First-principles data

r2SCAN predicts that the (001) YMn2GeSi surface (space group No. 107) has a surface energy σ of 1.62 J m⁻².
r2SCAN predicts that MoRhP (space group Pnma) has a volume per atom of 13.6 Å³/atom.